Simulation summary

When P-3m1 TiTe2(0001) on R-3 ScCl3(0001) is calculated with r2SCAN+rVV10 (remark: this method failed a lab check: work of separation), the ideal work of separation is 0.238 J/m^2.